Calculated properties

MgRh6SiP3 in P-6m2 by r²SCAN → Rh 4d partial density of states at the Fermi level per eV per Rh atom 0.51, Si 3p partial density of states at the Fermi level per eV per Si atom 0.14, P 3p partial density of states at the Fermi level per eV per P atom 0.28
Ag5 Ca1 In2 in Immm by r²SCAN → interband ε2 at 0.5 eV 77, interband ε2 at 0.75 eV 38, interband ε2 at 1 eV 37, interband ε2 at 1.25 eV 28, interband ε2 at 1.5 eV 21, interband ε2 at 2 eV 8.4